Calculated properties

C3 Mg2 (space group C2/m) / r2SCAN (remark: without LO-TO splitting) / highest phonon wavenumber at q = 0 (without LO–TO splitting) 1731 1/cm
As8 Ni3 Pt1 (space group R3̄) / PBEsol / density of states within about 0.4 eV of the Fermi energy 0.255 states/eV per atom / highest zone-center phonon frequency of the computed cell 284.1 1/cm / ΔH_mix relative to PtAs₂ (Pa3̄) and NiAs₂ (Pa3̄) 12.98 meV per atom